At the DFT (PBEsol) level, Mn at the Mo position (14-fold site) in Mo5Al3 (C2/c) (substituted fraction x = 1/20) shows a lattice constant a of 11.01 Å, a cell length b of 9.848 Å, a length of lattice vector c of 4.912 Å, a mean distance between the dopant and its 14 nearest neighbours of 2.800 Å and a volume change per atom of -1.023 %. At the HSE06 hybrid DFT level, a (110) film of TiVO4 (about 14 Å thick ({112} on the underlying tetragonal axes)) (remark: doubtful) shows an electron affinity of 4.83 eV. At the SevenNet-l3i5 (machine-learned potential) level, H at the O position (site 1 of 3) in K2S2O5 (P21/m) (substituted fraction x = 1/20) shows an energy of substitution of 3.50 eV. At the vdW-DF-cx level, Fe4Co4Si3Ge (Pm) (remark: doubtful: it includes the strain energy of another functional's geometry) shows a formation energy of -0.33 eV/atom. At the r2SCAN meta-GGA level, the SrRh2Sn2 (100) surface (P4/nmm) (6.8 Å slab) shows a vacuum work function of 3.75 eV. At the PET-OMAD-S (machine-learned potential) level, Ti3V2C5 (C2/m) shows a volume of 9.4 A^3/atom. According to DFT (PBEsol), a neutral Mn interstitial in CoMnO3 (R-3) (40-atom cell, from the pure elements) has an E_form of 1.35 eV. At the r2SCAN meta-GGA level, B substituting for O in La5Si3O (P63/mcm) (1 in 4) shows a lattice constant a of 8.936 Å, a length of lattice vector c of 6.890 Å, a mean distance between the dopant and its 6 nearest neighbours of 2.729 Å and a volume change per atom of 2.230 %. According to DFT (PBEsol), TaCoNiSi3 (R3m) has a volume of 13.8 A^3/atom. At the DFT (PBEsol) level, Na5HCl4 (R-3m) shows an elastic stiffness coefficient c13 of 15.87 GPa, an elastic stiffness coefficient c33 of 41.36 GPa, an elastic stiffness coefficient c44 of 16.86 GPa, a Poisson's ratio from the Hill-averaged bulk and shear moduli of 0.264, a longitudinal wave velocity of the polycrystalline aggregate of 4.539 km/s and an aggregate shear-wave velocity VS of 2.570 km/s. At the DFT (PBEsol) level, Zr2Ti2CrN5 (I4/mmm) shows an elastic stiffness coefficient c13 of 114.2 GPa, an elastic stiffness coefficient c33 of 562.1 GPa, an elastic stiffness coefficient c44 of 130.2 GPa, a maximum local spin moment of 2.300 μB, a Poisson's ratio from the Hill-averaged bulk and shear moduli of 0.238 and a longitudinal wave velocity of the polycrystalline aggregate of 8.704 km/s. At the HSE06 hybrid DFT level, a neutral Al vacancy (site 2 of 2) in In3Al3B2N8 (Cmm2) (32-atom supercell, referenced to the pure elements) (remark: doubtful: it includes the strain energy of another functional's geometry) shows an E_form of 7.94 eV. At the HISS level, a neutral O interstitial in Sc3PTe (P-1) (30-atom cell) shows an average DOS within approximately ±0.4 eV of the Fermi level of 0.507 states/eV per atom. At the HSE06 hybrid DFT level, MgIn2Se2Te2 (C2) shows a theoretical band gap Eg of 1.91 eV. At the SCAN+rVV10 level, the Ba4As2O (100) surface (I4mm) (12.6 Å slab) shows an electron affinity of 2.23 eV. At the r2SCAN meta-GGA level, the Mg4In5Ga (001) surface (P-1) (13.5 Å slab) (remark: doubtful) shows an average DOS within approximately ±0.2 eV of the Fermi level of 0.356 states/eV per atom.